Crystal & Space group & Theory & Electronic density of states near the Fermi level (within about 0.2 eV) [states/eV per atom] & Average v$_F$ [10⁵ m/s] \\
\hline
orthorhombic ordered HfSi$_{0.5}$Ge$_{0.5}$ & Pmmm & DFT-PBEsol & 0.448 & 4.574 \\